DFT results

We ran TASK on ordered In0.5Al0.5BN2 [No. 121] and found that its calculated lowest direct band-gap energy E_dir is 3.873 eV. When MgAu2F12 [P-4m2] (at 2 GPa) is calculated with r²SCAN+D3(BJ), the calculated lowest direct band-gap energy E_dir is 1.697 eV.